DFT results

| Compound | Symmetry | System | Method | Remark | Result | experiment |
|---|---|---|---|---|---|---|
| triclinic C₁₄H₁₂N₂O₄ | P1̄, No. 2 | - | DFT-LDA | - | calculated band gap 2.79 eV | - |
| orthorhombic PdSi₃ | Pmmn, No. 59 | - | r2SCAN meta-GGA | - | calculated band gap 0.00 eV | - |
| FePd8Cu2 | C2/m | -1% biaxial strain in the (001) plane | r2SCAN meta-GGA | - | net magnetic moment 0.50 μB/atom | - |
| zinc-blende CdTe | - | sheared by +1.5% between the [001] and [110] axes | HSE06 hybrid DFT | - | calculated smallest direct gap 1.465 eV; energy relative to the unstrained cell 0.513 meV/atom; shear stress 0.307 GPa | unstrained CdTe (F-43m): band gap = 1.44 eV (298 K) |
| tetragonal AlHf₂ | I4/mmm, No. 139 | - | r2SCAN meta-GGA | - | elastic constant C13 109.6 GPa; elastic constant C33 138.6 GPa; elastic constant C44 119.2 GPa; Poisson's ratio (Hill average) 0.305; longitudinal speed of sound in a polycrystal 4.232 km/s; transverse speed of sound in a polycrystal 2.241 km/s | - |
| CsCl-type CoSi | - | - | DFT-LDA | doubtful: the cell is unstable against strain in DFT | longitudinal speed of sound in a polycrystal 6.316 km/s; transverse speed of sound in a polycrystal 2.086 km/s; elastic Debye temperature 326.0 K | CoSi (phase not stated): Debye temperature = 625 K (from elastic constants, calculated from measured elastic constants) |
| monoclinic B₂S₂O₉ | C2, No. 5 | +0.5% biaxial strain parallel to (001) | DFT-LDA | - | mean electron effective mass 1.02 m_e | - |
| tetragonal Co₃ZrTi₂ | P4/mmm, No. 123 | same cell size and shape as Hf₂ZrCo₃ | PBEsol+SOC | - | density of states within about 0.2 eV of the Fermi level 1.102 states/eV per atom; largest spin moment on one atom 0.876 μB; largest orbital moment on one atom, in size 0.046 μB | - |